First-principles data

* Be63La4Si4 (P-6, No. 174): r2SCAN magnetic moment per atom 0.00 μB per atom
* Hf15N28Y12 (R3m, No. 160): r2SCAN mass per unit volume 9.68 g/cc, energy relative to the most stable decomposition products 32 meV per atom, cohesive energy Ec 7.02 eV atom⁻¹, total DOS at the Fermi energy 0.22 per eV per atom